| Compound | System | Theory | Remark | Thermochemical threshold energy at 0 K [eV] |
|---|---|---|---|---|
| formation of the N2⁺/Ni(CO)⁻ ion pair in electron collisions with free Ni(CO)(N2) molecules | - | ωB97M-V//ωB97X-D3(BJ) | not checked against measurements; unsure, as CCSD(T) disagrees | 16.60 |
| electron-induced loss of a singly charged fluorine cation from gas-phase MoOF4 leaving neutral MoOF3 and 2 free electrons | - | r2SCAN-D4//ωB97X-D3(BJ) | not checked against measurements | 22.28 |
| gas-phase dissociative ionization e⁻ + Rh(MeCp)(CO) → Rh(CO) + MeCp⁺ + 2 e⁻ | - | r2SCAN-D4//ωB97X-D3(BJ) | not checked against measurements; a ground state's spin is unsure | 10.88 |
| electron-induced dipolar dissociation of gaseous RuO(OH) into RuO⁺ and OH⁻ | - | CCSD(T)//ωB97X-D3(BJ) | not checked against measurements; some of this molecule's thresholds have a large triples correction; a ground state's spin is unsure; spin-contaminated | 10.71 |
| F-loss channel forming CFCCF⁻ in DEA to gaseous C3F3 | parent molecule: trifluoropropargyl radical | PBE0-D3(BJ)//ωB97X-D3(BJ) | not checked against measurements | 3.14 |
| gas-phase dissociative electron attachment e⁻ + AlH2(iBu) → AlH(iBu) + H⁻ | - | B2GP-PLYP-D3(BJ)//ωB97X-D3(BJ) | not checked against measurements | 2.99 |
| gas-phase dissociative electron attachment e⁻ + Nb(O)Me2 → NbMe2 + O⁻ | - | ωB97M-V//ωB97X-D3(BJ) | not checked against measurements | 6.19 |
| the gas-phase dissociative electron attachment e⁻ + MgCl(NCO) → Mg(NCO)⁻ + Cl | - | ωB97M-V//ωB97X-D3(BJ) | not checked against measurements | 3.15 |
| gas-phase dissociative ionization e⁻ + Al(tBu)3 → Al(tBu)2⁺ + tBu + 2 e⁻ | - | PBE0-D3(BJ)//ωB97X-D3(BJ) | not checked against measurements | 8.46 |
| the gas-phase dissociative ionization e⁻ + HfO(OH) → HfO + OH⁺ + 2 e⁻ | - | B2GP-PLYP-D3(BJ)//ωB97X-D3(BJ) | not checked against measurements | 17.62 |
| the gas-phase dissociative ionization e⁻ + Ta(O)H → TaH + O⁺ + 2 e⁻ | - | ωB97M-V//ωB97X-D3(BJ) | not checked against measurements; includes a large, rough spin-orbit shift; a ground state's spin is unsure | 21.58 |
| dissociative electron ionisation of isolated SiF(NH2)3 (products: SiF(NH2)2, NH2⁺, 2 e⁻) | - | ωB97M-V//ωB97X-D3(BJ) | not checked against measurements | 16.08 |
| the gas-phase dissociative ionization e⁻ + ZnH2 → ZnH⁺ + H + 2 e⁻ | - | CCSD(T)//ωB97X-D3(BJ) | not checked against measurements | 11.19 |
| gas-phase ion-pair formation e⁻ + RuEt(CO) → Ru(CO)⁻ + C2H5⁺ + e⁻ | - | r2SCAN-D4//ωB97X-D3(BJ) | not checked against measurements | 9.46 |
| electron-induced loss of a singly charged hydrogen cation from gas-phase RuH4 leaving neutral RuH3 and 2 free electrons | - | PBE0-D3(BJ)//ωB97X-D3(BJ) | not checked against measurements | 16.42 |
| F-loss channel forming MoH2F⁻ in DEA to gaseous MoH2F2 | - | PBE0-D3(BJ)//ωB97X-D3(BJ) | not checked against measurements; a ground state's spin is unsure | 3.84 |
| F⁻ + SiOF⁺ ion-pair channel of gas-phase SiOF2 under electron impact | - | ωB97M-V//ωB97X-D3(BJ) | not checked against measurements | 12.89 |
| the gas-phase dissociative electron attachment e⁻ + MoCl3(NEt2) → MoCl3⁻ + NEt2 | - | ωB97M-V//ωB97X-D3(BJ) | not checked against measurements | 0.30 |
| gas-phase negative ion formation via e⁻ + BHF → BH + F⁻ | - | CCSD(T)//ωB97X-D3(BJ) | not checked against measurements | 2.86 |
| gas-phase electron-impact dissociative ionization NbCl + e⁻ → Nb⁺ + Cl + 2e⁻ | - | B2GP-PLYP-D3(BJ)//ωB97X-D3(BJ) | not checked against measurements; an atom's spin-orbit lowering may be too small | 11.24 |
| Cl⁻ + SbCl(NCO)⁺ ion-pair channel of gas-phase SbCl2(NCO) under electron impact | - | r2SCAN-D4//ωB97X-D3(BJ) | not checked against measurements | 7.97 |
| gas-phase dissociative electron attachment e⁻ + OiPr → iPr + O⁻ | parent molecule: isopropoxyl radical | PBE0-D3(BJ)//ωB97X-D3(BJ) | not checked against measurements | 2.52 |
| electron-induced dipolar dissociation of gaseous C2H5Br into CH2Br⁺ and CH3⁻ | parent molecule: bromoethane | CCSD(T)//ωB97X-D3(BJ) | not checked against measurements | 12.31 |
| gas-phase dissociative ionization e⁻ + Ti(NMe2)(OH) → Ti(NMe2) + OH⁺ + 2 e⁻ | - | ωB97M-V//ωB97X-D3(BJ) | not checked against measurements; a ground state's spin is unsure | 18.20 |
| gas-phase dissociative electron attachment e⁻ + Nb(NMe2)3 → Nb(NMe2)2 + NMe2⁻ | - | PBE0-D3(BJ)//ωB97X-D3(BJ) | not checked against measurements | 2.85 |
| gas-phase dissociative ionization e⁻ + AlMe2(CH2Ph) → AlMe2⁺ + CH2Ph + 2 e⁻ | - | ωB97M-V//ωB97X-D3(BJ) | not checked against measurements | 9.14 |
| gas-phase dissociative ionization e⁻ + AlBr3(OMe2) → AlBr2(OMe2) + Br⁺ + 2 e⁻ | - | ωB97M-V//ωB97X-D3(BJ) | not checked against measurements | 16.29 |
| the gas-phase ion-pair formation e⁻ + C6H5I → Ph⁺ + I⁻ + e⁻ | parent molecule: iodobenzene | PBE0-D3(BJ)//ωB97X-D3(BJ) | not checked against measurements | 8.13 |
| the gas-phase dissociative ionization e⁻ + BCl(OiPr) → BCl + OiPr⁺ (rearranged) + 2 e⁻ | - | ωB97M-V//ωB97X-D3(BJ) | not checked against measurements | 9.66 |
| gas-phase dissociative electron attachment e⁻ + Si(O)MeF → SiOF + CH3⁻ | - | CCSD(T)//ωB97X-D3(BJ) | not checked against measurements | 3.72 |
| gas-phase dissociative electron attachment e⁻ + CrO2H(OiPr) → Cr(O)H(OiPr) + O⁻ | - | ωB97M-V//ωB97X-D3(BJ) | not checked against measurements; the double hybrid and the other functionals disagree | 2.83 |
| the gas-phase dissociative ionization e⁻ + ZrF4(thf) → ZrF3(thf) + F⁺ + 2 e⁻ | thf: tetrahydrofuran | B2GP-PLYP-D3(BJ)//ωB97X-D3(BJ) | not checked against measurements | 24.14 |